Simulation summary

## beta-Ga<sub>2</sub>O<sub>3</sub>, (Fe<sub>Ga</sub> + Mg<sub>Ga</sub>) complex, charge 0, spin 2, on the Ga site with 6 O at a mean 2.00 Å and the Ga site with 6 O at a mean 2.00 Å, about C1 symmetry, nucleus: Mg with 6 O at 1.99 to 2.16 Å, part of the defect, 3.05 Å from the atom with the most spin
PBEsol on HSE06 geometries results
quadrupole coupling eQVzz/h of ²⁵Mg: 6.96 MHz
net spin on the atom (in its Voronoi cell): 0.006 electrons

## B1 MgO, (N<sub>O</sub> + N<sub>O</sub>) complex, charge -1, spin 1/2, about D2h symmetry, nucleus: Mg with 2 N at 2.09 to 2.10 Å and 4 O at 2.11 to 2.16 Å, 2.09 Å from the atom with the most spin, mean of 2 alike
DD-PBE0 on HSE06 geometries results
quadrupole coupling eQVzz/h of ²⁵Mg: 7.26 MHz
net spin on the atom (in its Voronoi cell): -0.003 electrons

## HfZrO<sub>4</sub> (No. 7), (Mg<sub>Hf</sub> + V<sub>O</sub>) complex, polar orthorhombic phase, Hf and Zr in alternate (001) planes, charge -1, spin 1/2, on the O site with 2 Hf and 1 Zr at a mean 2.11 Å, about C1 symmetry, nucleus: Mg with 5 O at 2.09 to 2.19 Å, part of the defect, 3.97 Å from the atom with the most spin
DFT-HSE06 results
quadrupole coupling eQVzz/h of ²⁵Mg: -7.55 MHz
field-gradient asymmetry η: 0.80
net spin on the atom (in its Voronoi cell): 0.112 electrons
net s spin on the atom (in its PAW sphere): 0.005 electrons
net p spin on the atom (in its PAW sphere): 0.004 electrons
net d spin on the atom (in its PAW sphere): 0.001 electrons

## beta-Si<sub>3</sub>N<sub>4</sub> (No. 176), (Ge<sub>Si</sub> + Mg<sub>Si</sub>) complex, charge -1, spin 1/2, about Cs symmetry, nucleus: Mg with 4 N at 1.92 to 2.00 Å, part of the defect, 2.0 Å from the atom with the most spin
DFT-HSE06 results
quadrupole coupling eQVzz/h of ²⁵Mg: 10.1 MHz
field-gradient asymmetry η: 0.62
net spin on the atom (in its Voronoi cell): -0.001 electrons
net s spin on the atom (in its PAW sphere): -0.001 electrons
net p spin on the atom (in its PAW sphere): -0.002 electrons

## c-BN, (C<sub>B</sub> + Mg<sub>B</sub>) complex, charge -1, spin 1/2, about C1 symmetry, nucleus: Mg with 4 N at 1.82 to 1.84 Å, part of the defect, 2.61 Å from the atom with the most spin
DD-PBE0 on HSE06 geometries results
remark: this charge is never the stable one
quadrupole coupling eQVzz/h of ²⁵Mg: -4.46 MHz
net spin on the atom (in its Voronoi cell): 0.005 electrons

## wurtzite AlN, (Mg<sub>Al</sub> + H<sub>i</sub>) complex, charge +1, spin 1/2, about Cs symmetry, nucleus: Mg with 4 N at 1.98 to 2.23 Å, part of the defect, 2.23 Å from the atom with the most spin
DD-PBE0 on HSE06 geometries results
remark: the sign means little, as η is near 1
quadrupole coupling eQVzz/h of ²⁵Mg: -17.1 MHz